DFT results

cubic CaMo2O4 (Fd-3m) by r2SCAN+U → net magnetization 0.00 Bohr magnetons per atom